gas-phase dissociative ionization e⁻ + EtSH → CH2CH2SH⁺ (rearranged) + H + 2 e⁻, parent molecule: ethanethiol | B2GP-PLYP-D3(BJ)//ωB97X-D3(BJ) (remark: not checked against measurements) | 0 K thermochemical limit for the reaction 10.88 eV
amorphous In-Ga-Zn-O (In:Ga:Zn = 10:1:1), O atom (bonded to 4 In; 3.28 Å from the defect) at an O vacancy holding one H (charge -1; as H on metal; the missing O was bonded to 3 In; nearest metals In at 2.1 Å, In at 2.2 Å, In at 2.4 Å, Ga at 2.9 Å and In at 3.5 Å) | HSE06 on r2SCAN geometries (remark: such values missed their lab check; a learned potential made the glass; it may ionize in a larger cell; metals trap two of the electrons, and in HSE06 such forms are almost never as stable as charge +1; includes a lasting rearrangement of the glass) | C_Q(¹⁷O) 3.17 MHz